With ωB97M-V/C-PCM//B3LYP-D4, we obtain for the aqueous cleavage of the Si-N bond of SiF3-N(SiH3)2 (a cluster model of silicon nitride) by HF (2 further explicit waters, etchant at 1 mol/L, associative path) (remark: this method missed its lab check) a Gibbs energy of the third reaction intermediate (adduct) minus the summed Gibbs energies of the individual reactants at 25 °C of -17.5 kJ mol⁻¹ and a relative Gibbs energy of the post-reaction complex (25 °C, separated reactants as zero) of -27.1 kJ mol⁻¹. With LC-ωPBE-D3(BJ)/SMD//B3LYP-D4, we obtain for silicon nitride Si-N scission by HF₂⁻ with NH₄⁺ (aqueous, cluster model Si(NH₂)₂(OH)-N(SiH₃)₂) (with 3 extra water molecules treated explicitly, 1 mol L⁻¹ preassembled etchant, via an associative pathway) (remark: this method missed its lab check) a Gibbs energy of the third reaction intermediate (adduct) minus the summed Gibbs energies of the individual reactants at 25 °C of -62.8 kJ mol⁻¹, a G_rel of the 4th TS (H transfer, 25 °C, zero at separated reactants) of -2.5 kJ mol⁻¹, a free energy of the adduct INT4 relative to the isolated reactants at 25 °C of -7.9 kJ mol⁻¹, a G(TS5) − G(separated reactants) for H transfer at 25 °C of 15.0 kJ mol⁻¹, a free-energy difference at 25 °C (fifth intermediate, an adduct, minus separated reactants) of 0.7 kJ mol⁻¹ and a free energy of the sixth transition state (Si-N bond breaking) relative to the isolated reactants at 25 °C of 18.6 kJ mol⁻¹. Calculations on the aqueous cleavage of the Si-N bond of Si(NH2)F2-NHSiH3 (a cluster model of silicon nitride) by H2F3⁻ (3 further explicit waters, etchant at 1 mol/L, associative path) with LC-ωPBE-D3(BJ)/SMD//B3LYP-D4 (remark: this method missed its lab check) yield a Gibbs energy of the third reaction intermediate (adduct) minus the summed Gibbs energies of the individual reactants at 25 °C of -29.3 kJ mol⁻¹, a free energy of TS4 (3 hydrogen transfers) relative to the isolated reactants at 25 °C of -19.8 kJ mol⁻¹, a free energy of the adduct INT4 relative to the isolated reactants at 25 °C of -73.1 kJ mol⁻¹, a Gibbs free energy at 25 °C of the fifth transition structure (breaking Si–N bond) referenced to the infinitely separated reactants of -43.5 kJ mol⁻¹ and a relative Gibbs energy of the post-reaction complex (25 °C, separated reactants as zero) of -92.9 kJ mol⁻¹. With LC-ωPBE-D3(BJ)/SMD//B3LYP-D4, we obtain for the SiF₃-NHSiH₃ + H₃PO₄ reaction in water (Si–N bond breaking, silicon nitride cluster model) (6 additional explicit water molecules, 1 M etchant, associative mechanism) (remark: this method missed its lab check) a Gibbs energy of the third reaction intermediate (adduct) minus the summed Gibbs energies of the individual reactants at 25 °C of -35.4 kJ mol⁻¹, a G_rel of the 4th TS (H transfer, 25 °C, zero at separated reactants) of -24.2 kJ mol⁻¹, a free energy of the adduct INT4 relative to the isolated reactants at 25 °C of -34.9 kJ mol⁻¹, a Gibbs free energy at 25 °C of the fifth transition structure (breaking Si–N bond) referenced to the infinitely separated reactants of 10.3 kJ mol⁻¹ and a relative Gibbs energy of the post-reaction complex (25 °C, separated reactants as zero) of -45.8 kJ mol⁻¹. With ωB97M-V/SMD//B3LYP-D4, we obtain for the aqueous cleavage of the Si-N bond of Si(NH2)(OH)2-NHSiH3 (a cluster model of silicon nitride) by HF with H3PO4 (3 further explicit waters, etchant at 1 mol/L, its parts already together, associative path) (remark: this method missed its lab check) a Gibbs energy of the third reaction intermediate (adduct) minus the summed Gibbs energies of the individual reactants at 25 °C of -69.1 kJ mol⁻¹, a free energy of TS4 (3 hydrogen transfers) relative to the isolated reactants at 25 °C of -22.0 kJ mol⁻¹, a free energy of the adduct INT4 relative to the isolated reactants at 25 °C of -23.7 kJ mol⁻¹, a Gibbs free energy at 25 °C of the fifth transition structure (breaking Si–O bond) referenced to the infinitely separated reactants of -13.4 kJ mol⁻¹, a free-energy difference at 25 °C (fifth intermediate, an adduct, minus separated reactants) of -58.8 kJ mol⁻¹ and a relative Gibbs energy of the post-reaction complex (25 °C, separated reactants as zero) of -86.8 kJ mol⁻¹. Calculations on the cleavage of the Mo–O bond by aqueous HF₂⁻ in the MoO₂(OH)-OMoO₂OH cluster model of MoO₃ (2 additional explicit water molecules, 1 M etchant, pathway in which the metal first binds the incoming group) with LC-ωPBE-D3(BJ)/SMD//B3LYP-D4 (remark: this method missed its lab check; includes the metal's uptake of water; the metal may hold too few waters; forms with a further bridge, which can be much lower, were left out) yield a G(INT3) − G(separated reactants) at 25 °C with the bond intact and a new non-water group bound to the metal of -31.4 kJ mol⁻¹, a ΔG_TS4 relative to the sum of the isolated reactants (Mo-O scission, T = 25 °C) of -9.4 kJ mol⁻¹ and a relative Gibbs energy of the post-reaction complex (25 °C, separated reactants as zero) of -30.9 kJ mol⁻¹. With PBE0-D3(BJ)/SMD//B3LYP-D4, we obtain for Cd–Te oxidation by H₂O₂(aq) in CdTe modeled as the Cd(OH)(H₂O)₂-TeH cluster (with 3 extra water molecules treated explicitly, 1 mol L⁻¹ etchant, oxidation via a multistep mechanism) (remark: this method missed its lab check; a structure keeps a stray imaginary mode; includes the metal's uptake of water; the metal may hold too few waters) a Gibbs energy of the third intermediate relative to the separated reactants (with the bond whole and a new group other than water on the metal after the oxidant has split, 25 °C) of -182.3 kJ/mol, a Gibbs energy of the fourth transition state relative to the separated reactants (Te-O forms and 2 H transfers, 25 °C) of -171.4 kJ/mol, a Gibbs energy of the fourth intermediate relative to the separated reactants (with the bond whole and a new group other than water on the metal after the oxidant has split, 25 °C) of -173.3 kJ/mol, a G(TS5) − G(separated reactants) for H transfer at 25 °C of -181.7 kJ mol⁻¹, a Gibbs energy of the fifth intermediate relative to the separated reactants (with the bond whole and a new group other than water on the metal after the oxidant has split, 25 °C) of -188.5 kJ/mol and a Gibbs energy of the sixth transition state relative to the separated reactants (2 H transfers, 25 °C) of -168.5 kJ/mol.